CaO2Zn in #59, +1.2% biaxial strain parallel to (001) by DFT (PBEsol) -> largest Zn–ligand distance in the first coordination shell 2.359 Å, strain along the (001) plane normal -0.761 %
AuZn5 in #11, -0.75% biaxial strain parallel to (010) by DFT (r2SCAN) -> largest Zn–ligand distance in the first coordination shell 2.996 Å, strain along the (010) plane normal 0.573 %
AgCuZn4 in #12, -4.5% biaxial strain parallel to (100) by DFT (r2SCAN) -> largest Zn–ligand distance in the first coordination shell 3.062 Å, strain along the (100) plane normal 7.438 %
Cu2ZnSnSSe3 in P1, -0.5% uniaxial strain along [001] by DFT (r2SCAN) -> largest Zn–ligand distance in the first coordination shell 2.470 Å, strain averaged over the two transverse directions 0.153 %
N2Zn3 in #69, uniaxially strained by -3.6% along [001] by DFT (r2SCAN) -> largest Zn–ligand distance in the first coordination shell 2.221 Å, strain averaged over the two transverse directions 0.977 %
AgZn5 in Cmmm, -2.25% uniaxial strain along [010] by DFT (r2SCAN) -> largest Zn–ligand distance in the first coordination shell 2.782 Å, strain averaged over the two transverse directions 0.959 %
Au2Se4SiZn in #31 by DFT (r2SCAN) -> largest Zn–ligand distance in the first coordination shell 3.008 Å
LaYAg3Zn in Cm, +1% biaxial strain in the (100) plane by DFT (r2SCAN) -> largest Zn–ligand distance in the first coordination shell 2.848 Å, strain along the (100) plane normal -1.174 %